Calculated properties

Within r2SCAN+rVV10, the band of the Si-N stretch of NH2 bonded to Si (one mode per cell) at the reacting site after the step NH3(g) → NH2* + H* (at the two atoms of one dimer (bare Si and bare Si)) on (2×1) reconstruction of clean Si(001) (2.4 nm² cell) (remark: not checked against measurements; the product may have lower forms) is found to have an IR band intensity per simulation cell (electric field along the surface normal) of 14 km/mol.